Computed values

crystal & space group & system & experiment & functional & theoretical VBM–CBM gap [eV] \\
\hline
BiGaCdSe & R3m & - & - & GGA-PBEsol & 0.00 \\
ZrO2 & C2/m & in the unit cell of TiO2 & unstrained ZrO2 (phase not stated): band gap 5.8 eV (indirect) & HSE & 5.60 \\
SrPt2ZnMg & I-4m2 & - & - & HSE & 0.00 \\
ZnScY2 & P4mm & - & - & LDA & 0.00 \\
Rb2TeO2F4 & I4/m & - & - & CAM-B3LYP & 8.52 \\
ScFe2MoN & P4/mmm & in the unit cell of MoFe2GaN & - & GGA-PBEsol & 0.00 \\
N2SeS2O2 & C2/c & at 1 GPa & - & HSE06+D3(BJ) & 2.33 \\
NbTa2AsN2 & Amm2 & - & - & HSE12s & 0.00 \\
CdMg2S3 & Cc & - & - & SCAN0 & 4.56 \\
CaSiN2 & I-42d & - & CaSiN2 (orthorhombic, Pbca): optical gap 4.16 eV (approximate value, diffuse reflection spectrum) & DD-RSH-CAM & 6.13 \\
HgSb2 & P-3m1 & - & - & HSEsol & 0.00 \\
GaScN2 & R-3m & +2.4% uniaxial strain parallel to [11-20] & - & GW (G0W0 from HSE06) & 2.81 \\